[r²SCAN] Ba4SnSb (space group I41/amd), (213) surface: work function φ = 2.17 eV
[r²SCAN+rVV10] Cu6Ba2P3 (space group P-6m2): density = 6.32 g/cc, ΔE vs. competing phases = 76 meV/atom, cohesion energy = 4.11 eV/atom, electronic density of states at the Fermi level N(EF) = 0.25 per eV per atom
[r²SCAN] iron diarsenide (FeAs2) (space group Pnnm), (010)-oriented surface, without spin polarization: surface energy = 1.41 J/m2
[r²SCAN, with independent particles] ThCo2Ni3 (space group Cmmm): 248 nm k value of the film = 2.54, real part of the film's complex refractive index at 248 nm = 1.83
[DD-r²SCANH with spin-orbit coupling] RhSbS (space group P213): calculated VBM–CBM gap = 1.30 eV
[r²SCAN+rVV10] pyrochlore Tl2Ge2O7: ΔHf = -1.44 eV/atom
[r²SCAN] Hg2La5 (space group C2/c): ρ(300 K) = 316.6 μΩ cm
[r²SCAN] MoP (space group P-6m2), (20-21) surface: surface energy = 2.26 J/m2
[r²SCAN+rVV10] pyrite-type CdS2 (space group Pa-3): calculated direct band gap = 1.86 eV
[r²SCAN] Au3Ge (space group I4/mmm): ΔHf = 0.14 eV/atom
[r²SCAN] Mg4CdTe5 (space group R3m), (11-20) surface: E_vac − E_VBM = 5.88 eV
[HSE] LuGeO3Cl (space group C2/m): net magnetic moment μ = 0.00 μB/atom